Simulation summary

RPBE run on Si dangling bond with one Ge, one O and one Si neighbour near the interface of HfO₂/SiO₂ on (001)-oriented Si₀.₅Ge₀.₅ strained to Si, 0.4 Å into the Si0.5Ge0.5 from interface 4, the lower (001) face of Si0.5Ge0.5 against SiO2, total charge 0, reaction: among the atoms of Si• + HF, a step that breaks Hf-F and forms Si-F (remark: one path at one site in one model; a more direct path may be much lower; not checked against measurements) finished: relative energy of the transition state (zero: separated neutral dangling bond and HF gas molecule) = -0.06 eV